{"compound": "Rh6NbHf", "space_group": "P4/mmm", "method": "BLYP", "density of states within about 0.2 eV of the Fermi energy [states/eV per atom]": 0.768}
{"compound": "CaAl2C2", "space_group": "P-3m1", "method": "DFT (PBEsol)", "directionally averaged hole effective mass (harmonic mean) [m0]": 0.461, "polycrystalline shear modulus in the Voigt-Reuss-Hill approximation [GPa]": 113.0, "Hill-averaged Young's modulus [GPa]": 263.1, "second-order elastic constant C11 [GPa]": 306.8, "second-order elastic constant C12 [GPa]": 63.80}
{"compound": "Zn4MoZr", "space_group": "F-43m", "system": "-0.5% biaxial strain parallel to (111)", "method": "rMS-RPBEl", "volume per atom [Å^3/atom]": 14.9}
{"compound": "Ga2In3N5", "space_group": "R3m", "method": "MACE-MPA-0 (machine-learned potential)", "enthalpy of formation [eV atom⁻¹]": -0.11}
{"compound": "Li6TePo2", "space_group": "Immm", "method": "TASK", "remark": "doubtful", "average electron effective mass [m0]": 0.35}
{"compound": "Sc2AgSn", "space_group": "Fm-3m", "method": "r²SCAN-L", "density of states within about 0.2 eV of the Fermi energy [states/eV per atom]": 1.090, "⟨vF⟩ [10⁵ m/s]": 1.847}
{"compound": "RuPdF6", "space_group": "R-3", "system": "-0.5% biaxial strain parallel to (0001)", "method": "DFT (PBEsol)", "lowest optical-branch frequency at the BZ center (negative for an imaginary mode) [cm-1]": 132.5}
{"compound": "TiMo2Al", "space_group": "F-43m", "method": "EAM (force field)", "volume per atom [Å^3/atom]": 17.0}